{"compound": "silicon", "system": "pair made of a Ge substitutional and the Si self-interstitial, charge +1, spin 1/2, about Cs symmetry, nucleus: Si with 4 Si at 2.35 to 2.46 Å and 1 Ge at 2.43 Å, 2.42 Å from the atom with the most spin", "method": "DD-PBE0 on HSE06 geometries", "remark": "this charge is never the stable one", "Voronoi spin population of the atom [electrons]": 0.037}